Simulation summary

Q: What does r²SCAN give for SrCaZr2O6 (P42mc) (remark: without LO-TO splitting)?
A: The highest Γ-point phonon frequency is 780 cm-1.

Q: What does r²SCAN+rVV10 give for BiCl$_2$F (P2$_1$/m, monoclinic)?
A: The cell volume per atom is 21 A^3/atom.

Task: estimate the r²SCAN result for Ca2Mo3N7 (P-421m) (remark: the magnetic order is undecided).
Answer: max. atomic moment 0.22 μB, saturation magnetic polarisation J$_s$ 0.05 T and modulus of the electron spin polarization P(E$_F$) 78 %

Q: What does HSE give for Ge$_2$O$_6$SrZn (Cm, monoclinic)?
A: The calculated E$_g$ is 5.0 eV.